| Formula | Symmetry | Case | Functional | Remark | Result |
|---|---|---|---|---|---|
| ZnIn<sub>4</sub>P<sub>4</sub>S | R3m, no. 160 | - | HSE06 | - | minimum optical phonon frequency ω<sub>min</sub> at the Γ point (imaginary modes negative) 40.09 cm^-1 |
| Y2Ag3 | I4/mmm | on the lattice of Sc2Ag3 | SevenNet-0 (machine-learned potential) | - | minimum optical phonon frequency ω<sub>min</sub> at the Γ point (imaginary modes negative) 91.94 cm^-1 |
| K<sub>2</sub>Na<sub>2</sub>OSe | P4mm, no. 99 | +1.6% equibiaxial strain in (100) | r2SCAN | - | cell length c 7.191 Å; ρ<sub>calc</sub> 2.645 g/cc; mean NN distance 2.724 Å; shortest Na–X distance (X in the first shell) 2.484 Å; maximum first-shell Na–neighbour separation r<sub>max</sub> 2.532 Å |
| Ca3InN | Pm-3m | - | r2SCAN+D3(BJ) | - | ΔE<sub>f</sub> -0.83 eV/atom |
| TiW<sub>2</sub>Sn | Ama2, no. 40 | - | PBEsol | without LO-TO splitting | highest phonon wavenumber at q = 0 (without LO–TO splitting) 313 cm^-1 |
| La<sub>2</sub>CuAl<sub>3</sub> | Cm, no. 8 | - | r2SCAN+SOC | - | ΔE<sub>f</sub> -0.45 eV/atom |
| InB<sub>5</sub>P<sub>3</sub>Sb<sub>3</sub> | P3m1, no. 156 | - | MACE-MPA-0 (machine-learned potential) | without LO-TO splitting | highest phonon wavenumber at q = 0 (without LO–TO splitting) 567 cm^-1 |
| GeN₃Cl | P2₁/m | cell parameters taken from PbN₃Cl | PBE0 | - | calculated minimum direct energy gap 4.340 eV |
| GaAl<sub>3</sub>P<sub>3</sub>N | Pmm2, no. 25 | - | optB88-vdW | - | atomic volume 17.7 Å3/atom |
| Mg2Sc2Zr | I4/mmm | - | SevenNet-l3i5 (machine-learned potential) | doubtful: it relaxed to a cell whose proportions differ from the given one's by over 8% | K<sub>0</sub> 46 GPa |
| ordered Ba<sub>2</sub>Zn<sub>0.5</sub>Cd<sub>0.5</sub> | Cmmm, no. 65 | - | optB86b-vdW | doubtful: it includes the strain energy of another functional's geometry | ΔE<sub>f</sub> -0.20 eV/atom |
| WPtCuZn | F-43m, no. 216 | - | PET-OMAD-S (machine-learned potential) | - | minimum optical phonon frequency ω<sub>min</sub> at the Γ point (imaginary modes negative) 110.9 cm^-1 |
| Sc<sub>3</sub>GaC | P6<sub>3</sub>/mmc, no. 194 | at the lattice parameters of Sc<sub>3</sub>GaO | r2SCAN | doubtful | density of electronic states g(E) within roughly 0.2 eV on either side of the Fermi level 0.300 states/eV per atom |
| Ta4AuC2P | P-6m2 | - | r2SCAN | - | calculated energy band gap 0.00 eV |
| Hf<sub>3</sub>MoC<sub>2</sub>Si<sub>2</sub> | P3m1, no. 156 | - | LDA | doubtful: it includes the strain energy of another functional's geometry | ΔE<sub>f</sub> -0.72 eV/atom |
| CdLa2SiO6 | R-3 | - | r2SCAN | doubtful | direction-averaged hole mass m<sub>h</sub> (harmonic mean) 2.035 mₑ |
| Cu<sub>2</sub>Ga<sub>3</sub> | P-3m1, no. 164 | - | r2SCAN | - | density of electronic states g(E) within roughly 0.2 eV on either side of the Fermi level 0.357 states/eV per atom |
| SnSi<sub>3</sub>CGe<sub>3</sub> | Pmm2, no. 25 | - | GFN1-xTB (tight binding) | - | atomic volume 20.5 Å3/atom |
| SrMgRh2Ge2 | P-3m1 | on the lattice of CaMgRh2Ge2 | BEEF-vdW | - | density of electronic states g(E) within roughly 0.2 eV on either side of the Fermi level 0.540 states/eV per atom |
| 211 MAX phase vanadium aluminium carbide | - | - | PBEsol | - | atomic volume 11.7 Å3/atom |
| In<sub>2</sub>AlGaTe<sub>6</sub> | P1, no. 1 | - | EV93 | - | calculated energy band gap 1.06 eV |
| Ti<sub>2</sub>Nb<sub>3</sub>N<sub>5</sub> | P-6m2, no. 187 | - | LDA (VWN) | - | density of electronic states g(E) within roughly 0.2 eV on either side of the Fermi level 0.512 states/eV per atom; largest local spin magnetic moment μ<sub>spin</sub> 0.000 μ_B |
| In<sub>2</sub>Al<sub>5</sub>Sb<sub>7</sub> | R3m, no. 160 | - | r2SCAN0+SOC | - | calculated energy band gap 1.87 eV |
| SnGe2Si5 | R3m | - | PBEsol | - | ΔE<sub>f</sub> 0.08 eV/atom |